r2SCAN+U gives PtNiO3 (R-3) an O₂ evolution overvoltage of 1.01 V, a free energy change from *OH to *O of 2.24 eV and a ΔG_OH* of 1.57 eV. r2SCAN+U gives VO2(M) an O₂ evolution overvoltage of 1.52 V, a free energy change from *OH to *O of 0.73 eV, a ΔG_OH* of 0.86 eV and an absolute deviation of the OH* → O* reaction free energy from 1.6 eV of 0.87 eV.